When NiRh$_{4}$Zn (space group C2/m, monoclinic) is calculated with r²SCAN+rVV10, the formation energy per atom is -0.1 eV per atom.
We ran MACE-MPA-0 (machine-learned potential) on Co$_{5}$MoTi$_{6}$ (space group Cmmm, orthorhombic) (remark: without LO-TO splitting) and found that its highest-frequency Γ mode without LO–TO splitting is 327 cm-1.
When the (110) surface plane of AgPd$_{2}$V (space group P4/mmm, tetragonal) (7.8 Å film) is calculated with r²SCAN (remark: doubtful), the DOS within ~0.2 eV of E$_{F}$ is 0.826 states/eV per atom.
We ran r²SCANh on LiTiNO (space group Pmmn) and found that its theoretical largest eigenvalue gap in the neighborhood of the Fermi level is 2.126 eV and its theoretical energy separation between the highest filled and lowest empty states is 2.126 eV.
When NbS$_{8}$Zr$_{3}$ (space group R-3m, rhombohedral) is calculated with LDA, the theoretical VBM–CBM gap is 0.0 eV.
When the (001) surface plane of PtRu$_{6}$Ta$_{5}$ (space group Immm, orthorhombic) (6.3 Å film) is calculated with optPBE-vdW, the DOS within ~0.2 eV of E$_{F}$ is 0.889 states/eV per atom.
We ran PBEsol on Sn$_{Ga}$ (site 4 of 7) in AlGa$_{7}$P$_{2}$Sb$_{6}$ (space group Cm, monoclinic) (1 in 21) (remark: doubtful) and found that its total spin moment per cell is 0.375 μ_B and its maximum local spin moment is 0.052 μ_B.
When BiCaCu (space group Pnma, orthorhombic) is calculated with PBEsol, the softest optical mode frequency at q = 0 (negative if unstable) is 41.59 cm-1.
When Al$_{3}$Ge$_{2}$Mn$_{3}$Si (space group Fmm2, orthorhombic) is calculated with TM (remark: doubtful), the directional harmonic mean hole mass ⟨1/m$_{h}$*⟩⁻¹ is 1.047 mₑ.
We ran r²SCAN on a thin (001)-oriented layer of NSc$_{2}$ (about 7 Å thick, with Ga for the outermost Sc) and found that its DOS within ~0.2 eV of E$_{F}$ is 0.287 states/eV per atom.
We ran rVV10 on a neutral Te vacancy (site 1 of 3) in Sb3AsTe3 (space group C2/m) (42-atom cell) and found that its average displacement of first-nearest-neighbor atoms away from the defect site is -0.159 Å and its maximum host-atom displacement is 0.691 Å.
We ran r²SCAN on Ag$_{Al}$ (next to 8 Al and 4 Ti) in Al$_{2}$Ti (space group I4$_{1}$/amd, tetragonal) (1 in 16) and found that its substitution energy is 0.7 eV.
When a neutral Na vacancy (site 2 of 2) in Na2LaBiTe4 (space group P2/m) (32-atom cell) is calculated with r²SCAN, the average displacement of first-nearest-neighbor atoms away from the defect site is -0.006 Å and the maximum host-atom displacement is 0.053 Å.
We ran N12 on the (010) surface plane of Cd$_{2}$PbSe$_{4}$Zn (space group Cm, monoclinic) (6.4 Å film) and found that its VBM depth below vacuum is 5.0 eV.
When neutral As$_{Cd}$ in chalcopyrite cadmium germanium arsenide (32-atom cell) is calculated with LDA, the theoretical energy separation between the highest filled and lowest empty states is 0.000 eV.
When the (11-20) surface plane of Al$_{6}$Cu$_{3}$Rh (space group P3m1, trigonal) (4.1 Å film) is calculated with r²SCAN, the E$_{vac}$ − E$_{F}$ is 4.7 eV.